Crystal; Symmetry; Case; Theory; Remark; Result; experiment
Os₂HfSi; #225; -; DFT-r2SCAN; -; "ρ 16.43 g/cm³; energy relative to competing phases 161 meV per atom; cohesive energy Ec 7.34 eV/atom"; -
Ti₃AlSnB₃; #187; -; DFT-PBEsol; -; formation energy per atom -0.76 eV/atom; -
WPt2; Immm; -; DFT-PBEsol; -; formation energy per atom -0.38 eV/atom; -
BaPb₄Bi₅Cu₅O₁₀Se₅; #85; -; r2SCAN+rVV10; -; magnetization M 0.00 μB/atom; -
BaZnS2; Pnma; -; r2SCAN+rVV10; -; formation energy per atom -1.70 eV/atom; -
SrCrF4; I4/mcm; -; r2SCAN+rVV10; the magnetic order is undecided; magnetization M 0.67 μB/atom; -
GaAl₅Sb₂As₄; #115; -; DD-r2SCANH with spin-orbit coupling; -; calculated VBM–CBM gap 1.38 eV; -
Ga₂GeTe₂; #156; -; DFT-HSE06; -; "calculated direct band gap 0.96 eV; calculated band gap including spin-orbit coupling 0.86 eV"; -
Na₂Ba₃O₄; #164; -; DFT-HSE06; -; calculated direct band gap 4.37 eV; -
Re3MnIr4; Pmm2; -; DFT-r2SCAN; -; magnetization M 0.00 μB/atom; -
sodium bismuth disulfide; #166; neutral Bi monovacancy, Bi-rich; DFT-r2SCAN; -; E_form 3.86 eV; -
BiAsO4; P21/c; -; a learned potential, on slabs that it relaxed and DFT didn't; -; "mean surface energy γ of the equilibrium morphology (slabs relaxed by ML force field, not by DFT) 0.60 J/m^2; relative area of the predominant {hkl} family on the equilibrium crystal shape (ECS), from MLIP-optimized slabs without DFT reoptimization 24 %; flatness of the Wulff polyhedron based on surface slabs relaxed only with a machine-learned force field 1.37; elongation of the equilibrium crystal shape from slabs relaxed with a machine-learned potential rather than DFT 1.11; equilibrium morphology sphericity (slabs optimised by ML potential, not by DFT) 0.91"; -
Lu₂₀Pa₃HfZrAl₁₅C₃₂; #8; -; DFT-r2SCAN; -; V/N 13.7 Å3/atom; -
calcium pyrovanadate; #2; -; r2SCAN+rVV10; -; "elongation of the Wulff polyhedron 1.16; equilibrium crystal shape (ECS) flatness 1.21; surface area fraction of the dominant form on the equilibrium crystal shape 23 %; weighted surface energy of the Wulff shape 0.77 J/m^2; nanoparticle formation energy (size 5 nm) -2.972 eV/atom; Wadell sphericity of the Wulff polyhedron 0.90"; -
KLu₂CuS₄; #63; (130) surface plane; DFT-r2SCAN; -; specific surface energy 0.51 J/m^2; -
Mn₈Si₂B₃; #59; -; DFT-r2SCAN; -; "G 115 GPa; E-modulus 275 GPa"; -
CaRhO₃; #87; -; DFT-HSE06; the magnetic order is undecided; "largest local moment 0.54 μ_B; spontaneous magnetization 0.20 T; energy of the lowest non-ferromagnetic order relative to the ferromagnetic state -1 meV per magnetic atom"; -
MnIn₂Ga₈HfF₃₆; #5; -; DFT-r2SCAN; -; V/N 12.6 Å3/atom; -
SrSiAs₂; #122; (110) surface plane; r2SCAN+rVV10; -; specific surface energy 0.69 J/m^2; -
Pd2Al; I4/mmm; -; DFT-r2SCAN; -; "ρ 9.26 g/cm³; energy relative to competing phases 28 meV per atom; cohesive energy Ec 4.73 eV/atom; total DOS at the Fermi energy 0.33 per eV per atom"; Pd2Al (Pnma): density = 9.339 g/cm³ (X-ray)
TiGe₂NbO₆; #1; -; DFT-r2SCAN; -; "G 24 GPa; E-modulus 58 GPa"; -
titanium(IV) oxide; #12; -; DFT-PBEsol; -; "G 61 GPa; E-modulus 166 GPa"; "TiO2 (phase not stated): shear modulus = 113 GPa (polycrystal, 298 K); TiO2 (rutile, P42/mnm): Young's modulus = 290 GPa"
TiWBC; #63; -; DFT-r2SCAN; -; V/N 10.4 Å3/atom; -
ferroelectric orthorhombic hafnium(IV) oxide; -; -; DFT-r2SCAN; -; "ρ 10.47 g/cm³; energy relative to competing phases 20 meV per atom; cohesive energy Ec 7.80 eV/atom"; HfO2 (phase not stated): density = 10.108 g/cm³ (X-ray diffraction), cohesive energy = 7.815 eV per atom (heats of formation)
Ba2WO5; Pnma; -; DFT-r2SCAN; -; "ρ 7.28 g/cm³; energy relative to competing phases -23 meV per atom; cohesive energy Ec 6.23 eV/atom"; -
U₃Zr₆C₇N₂; #162; -; DFT-r2SCAN; -; "largest local moment 1.29 μ_B; spontaneous magnetization 0.00 T; magnitude of the spin polarisation of the Fermi-level density of states 0.00 %; energy of the lowest non-ferromagnetic order relative to the ferromagnetic state -7.7 meV per magnetic atom"; -
Ni10Co5O16; R-3m; -; r2SCAN+U; the magnetic order is undecided; "largest local moment 2.58 μ_B; spontaneous magnetization 0.04 T; energy of the lowest non-ferromagnetic order relative to the ferromagnetic state -87 meV per magnetic atom"; -
protactinium(V) oxybromide; #12; -; r2SCAN+rVV10; -; "ρ 5.62 g/cm³; energy relative to competing phases -34 meV per atom; cohesive energy Ec 5.10 eV/atom"; -
Ni₅CuB₆; #38; (011) surface plane, no spin; DFT-r2SCAN; -; specific surface energy 1.50 J/m^2; -
Ag₃₁Pb₂Cu₁₆O₄(PO₄)₁₅; #1; -; DFT-r2SCAN; -; V/N 13.0 Å3/atom; -
Na₃PbNb₄O₁₂; #204; -; DFT-r2SCAN; -; "G 97 GPa; E-modulus 239 GPa"; -
Li2Sr4(O2)5; P21/c; -; DFT-r2SCAN; -; magnetization M 0.00 μB/atom; -